PBE run on NiPdPt2Co2 (C2/m), at 6 GPa finished: DOS within ~0.2 eV of E_F = 1.057 states/eV per atom, spin polarization around the Fermi energy = -57.80 %, largest on-site spin moment = 1.900 μ_B
WC run on NiRh (R-3m) finished: DOS within ~0.2 eV of E_F = 1.665 states/eV per atom, mean Fermi speed = 3.237 10⁵ m/s, spin polarization around the Fermi energy = -24.60 %, largest on-site spin moment = 0.744 μ_B
PBE+rVV10L run on Ge2N2O (Cmc21), -2.4% biaxial strain in the (100) plane finished: calculated minimum direct band gap = 2.869 eV
SevenNet-0 (machine-learned potential) run on ZnCaO2 (R3m), R3m chemical order, 38% hetero-pairs finished: E_form = -2.12 eV atom⁻¹
PBEsol run on wurtzite beryllium telluride, biaxial ε_∥ = -1.5%, (0001) plane finished: out-of-plane strain normal to (0001) = 0.515 %
MACE-MPA-0 (machine-learned potential) run on Co3Pt4Fe (P-4m2), biaxial ε_∥ = -0.75%, (001) plane finished: volume per atom = 13.6 Å³/atom
rSCAN run on LiSbS2 (C2/c) finished: calculated band gap E_g = 0.00 eV
HSE06@PBE run on chlorargyrite (silver monochloride) finished: calculated band gap E_g = 2.34 eV [measured: band gap = 3.25 eV]
r2SCAN run on NbTaC (P3m1), biaxial ε_∥ = +3%, (11-20) plane finished: density of states at the Fermi level = 0.216 states/eV per atom
PBE run on Nb2TaK3O9 (P4mm) finished: E_form = -2.60 eV atom⁻¹
PBE run on Zn7Co8RuSb8 (Fm-3m) finished: E_form = -0.16 eV atom⁻¹
PBE+U run on K3Ni2F9 (P63/mmc) finished: volume per atom = 15.2 Å³/atom